Mg10P4N13F (Cm) / r²SCAN+rVV10 / magnetic moment per atom 0.00 μB per atom
CsLi11Nb12O24 (P-3) / r2SCAN / shear modulus μ 82 GPa / E 200 GPa
Ba8 K8 Nb7 Pa1 S32 (#6) / r2SCAN / mean atomic volume 30.0 A^3/atom
LaTa6Mo2C8 (P-1) / r2SCAN / mass density 10.25 g/cm3 / decomposition energy ΔE_d (compound minus competing phases) 275 meV atom⁻¹ / cohesive energy per atom 7.57 eV per atom / DOS at the Fermi level 0.37 per eV per atom